Calculated properties

Yb(OH)Cl (space group P6₃mc)
functional: DFT-HSE06
calculated smallest direct band-gap energy E_g,dir: 2.43 eV
bandgap calculated with spin–orbit coupling (SOC): 1.76 eV

Mn₃N (space group P4/nmm)
functional: DFT-r2SCAN
net spin moment: 0.00 μB/atom

Pb₃Er₈Bi₅Te₂₄ (space group Cm)
functional: RPBE
remark: on (001)
RPBE potential of zero charge U_PZC: 1.17 V
double-layer capacitance (RPBE): 11.7 μF/cm²

Ga₃Mo₂S₇ (space group P6̄)
functional: vdW-DF3-opt2
cell volume per atom: 20.6 Å^3/atom

ReAuAlSi (space group P4/nmm)
functional: DFT-r2SCAN
bulk elastic modulus: 198 GPa

LaZn3As3 (space group R-3)
functional: DFT-r2SCAN
calculated energy band gap: 0.97 eV

TaMoN₂ (space group Pnma)
functional: DFT-r2SCAN
cell volume per atom: 10.4 Å^3/atom

CsCa₈Ga₈GeTa₃Si₆O₄₂ (space group P1)
functional: r2SCANh
calculated energy band gap: 5.17 eV

Mg3WN4 (space group Pmc21)
functional: r2SCAN+rVV10
ρ: 5.06 g/cc
energy relative to the most stable decomposition products: 22 meV atom⁻¹
cohesive energy per atom: 5.21 eV/atom

SrSn₂As₂ (space group R3̄m), (0001) face
functional: r2SCAN+rVV10
ionization energy: 3.97 eV

ZrMoO₄ (space group P2₁/c)
functional: SCAN
remark: the magnetic order is undecided
net spin moment: 0.00 μB/atom

Mg₇Zn₁₀As₂Te₁₄ (space group Fmm2)
functional: DFT-r2SCAN
bulk elastic modulus: 43 GPa

tellurium(IV) oxide (space group P4₁2₁2)
functional: r2SCAN+rVV10
net spin moment: 0.00 μB/atom

TlAg₂InS₄ (space group I4̄)
functional: DFT-HSE06
calculated smallest direct band-gap energy E_g,dir: 0.88 eV
bandgap calculated with spin–orbit coupling (SOC): 0.88 eV

LiCu₃AlSbO₆ (space group P6̄c2), (112̄0) face
functional: DFT-r2SCAN
surface formation energy: 1.09 J/m2

AuRh₂S₄ (space group P3̄m1)
functional: r2SCAN+rVV10
ΔH_f: -0.43 eV/atom